Computed values

| Formula | Space group | Case | Functional | Remark | Result | experiment |
|---|---|---|---|---|---|---|
| C2H12F6N6Ti | C2/m, #12 | -1.2% biaxial strain in the (001) plane | GW (G0W0 from r2SCAN) | - | computed smallest direct gap 6.996 eV | - |
| Mg2CdZnO4 | Cmmm, #65 | - | SCAN | - | computed smallest direct gap 1.517 eV | - |
| Sr2CaBi2 | Cmc21, #36 | +3% biaxial strain in the (001) plane | r2SCAN | doubtful: it relaxed to a cell whose proportions differ from the given one's by over 8% | computed smallest direct gap 0.712 eV | - |
| stannite-type Cu2ZnGeS4 | - | - | SOGGA11 | - | computed smallest direct gap 0.347 eV | band gap = 2.25 eV (stannite, 300 K, direct) |
| LiTaO3 | P4/mbm, #127 | - | HSE06@PBE | - | computed smallest direct gap 4.554 eV | LiTaO3 (R3c): smallest direct gap = 4.9 eV (298 K) |
| 2H-AgAlO2 | - | +2.25% shear strain between [0001] and [11-20] | AM05 | - | computed smallest direct gap 2.508 eV | - |
| Mg3S2Se | R3m, #160 | - | HSE06 | - | computed smallest direct gap 3.830 eV; hole mass (harmonic mean over directions) 0.683 m_e | - |
| C4H6N6O3 | C2/c, #15 | -1.2% biaxial strain in the (001) plane | HISS | - | computed smallest direct gap 3.835 eV | - |
| Ba3Lu2O6 | I4/mmm, #139 | - | vdW-DF2 | - | computed smallest direct gap 2.516 eV | - |
| Bi2Ge3O9 | P63/m | -2.4% biaxial strain in the (11-20) plane | r2SCAN0 | - | computed smallest direct gap 5.486 eV | - |
| MgPb3Sn2Se6 | P3m1 | -2% uniaxial strain along [11-20] | HSE06 | doubtful: the gap is so narrow that the bands may be crossed or inverted | computed smallest direct gap 0.370 eV | - |
| 1T-PtS2 | - | - | CAM-B3LYP | - | computed smallest direct gap 4.104 eV | - |
| C10H18 | P21/c, #14 | at 2 GPa | r2SCAN+D3(BJ) | - | computed smallest direct gap 6.911 eV | - |
| Pb4Zr3O10 | I4/mmm, #139 | - | HSE06 | - | computed smallest direct gap 3.142 eV | - |
| C7H7NO2S4 | P21/c | at 1 GPa | MGGAC | - | computed smallest direct gap 1.767 eV | - |
| In3Al4P4As3 | R3m, #160 | - | HSE06 | - | computed smallest direct gap 1.596 eV | - |
| Ti2Si5C7 | R3m, #160 | - | HSE06 | - | computed smallest direct gap 1.920 eV | - |
| Cd4SSe2Te | Amm2, #38 | at 4 GPa | vdW-DF-cx | - | computed smallest direct gap 0.315 eV | - |
| MgPbP2 | I-42d | +2.4% uniaxial strain along [001] | r2SCANh | - | computed smallest direct gap 1.165 eV; median energy of the optical transitions 3.752 eV | - |
| InAlSbAs | Pmm2, #25 | - | vdW-DF-C09 | - | computed smallest direct gap 0.304 eV | - |
| Pb4GeS2Se3 | R-3m, #166 | on the lattice of Pb4SnS2Se3 | HSE06 | - | computed smallest direct gap 0.827 eV | - |
| Na2MgSnCl6 | R3, #146 | - | DD-r2SCANH | - | computed smallest direct gap 5.784 eV | - |
| WMo2S2Se4 | P3m1, #156 | - | GFN1-xTB (tight binding) | doubtful: it relaxed to a cell whose proportions differ from the given one's by over 8% | computed smallest direct gap 1.297 eV | - |
| CsRbNa4As2 | Pmm2 | - | HSE06 | - | computed smallest direct gap 0.717 eV | - |